Simulation summary

GeSb2Se2Te2 (Imm2) by PET-OMAD-S (machine-learned potential) => heat of formation -0.08 eV per atom
ZnSnO₂ (No. 99) by MACE-MPA-0 (machine-learned potential) (remark: doubtful: it includes the strain energy of another functional's geometry) => heat of formation -1.24 eV per atom
In₅P₂As₂Sb (No. 119) by PET-OMAD-S+D3(BJ) (machine-learned potential) => heat of formation -0.09 eV per atom
Pb₄C₃Ge (No. 160) by rev-vdW-DF2 => heat of formation 1.25 eV per atom
AuInO₂ (No. 194) by DFT (PBE) => heat of formation -0.99 eV per atom
BaSrHfNbO₆ (No. 216) by DFT (PBE) (remark: doubtful: it includes the strain energy of another functional's geometry) => heat of formation -3.03 eV per atom
Ga₂B₂N₃P (No. 156) by DFT-LDA (remark: doubtful: it includes the strain energy of another functional's geometry) => heat of formation -0.45 eV per atom
LiHS (Ama2) by PBEsol+D3(BJ) (remark: doubtful: it includes the strain energy of another functional's geometry) => heat of formation -0.85 eV per atom; vs experiment: LiHS (phase not stated): formation enthalpy = -254.4 kJ/mol
CdMgTe₂ (No. 156) by PBEsol+D3(BJ) => heat of formation -0.44 eV per atom
Sr₄Co₆SO₁₆ (No. 42) by PBE+U => heat of formation -2.02 eV per atom
MoTeSe, two-dimensional crystal by r2SCAN meta-GGA => heat of formation -0.50 eV per atom
Al₆PAs₃Sb₂ (No. 8) by DFT-LDA (remark: doubtful: it includes the strain energy of another functional's geometry) => heat of formation -0.34 eV per atom
CoFe₂Pt₄Ni₅ (No. 25) by MACE-MPA-0 (machine-learned potential) => heat of formation -0.14 eV per atom
AuCu3Sb4 (P2/m) by PW91 => heat of formation 0.00 eV per atom
HfTaC2 (P-4m2) by DFT (PBEsol) => heat of formation -0.21 eV per atom
Fe₅Ni₃ (No. 65) by r2SCAN meta-GGA (remark: doubtful: it includes the strain energy of another functional's geometry) => heat of formation 0.09 eV per atom
Ga₂TeSe (No. 123) by DFT (PBEsol) => heat of formation -0.04 eV per atom
PtWSe₄ (No. 10) by DFT (PBE) (remark: doubtful: it includes the strain energy of another functional's geometry) => heat of formation -0.20 eV per atom
GdYV2O8 (I-4m2) by DFT (PBE) => heat of formation -3.03 eV per atom
ZrSiC₂ (No. 156) by MACE-MPA-0 (machine-learned potential) => heat of formation 0.06 eV per atom
LuIn₂Ga (No. 123) by DFT (PBEsol) => heat of formation -0.41 eV per atom
ZrV₂N₃ (No. 139) by DFT (PBE) => heat of formation -1.13 eV per atom
Ir₃CuAl₁₂ (No. 25) by r²SCAN+rVV10 (remark: doubtful: it includes the strain energy of another functional's geometry) => heat of formation -0.53 eV per atom
La₂In (No. 194) by DFT (PBEsol) => heat of formation -0.37 eV per atom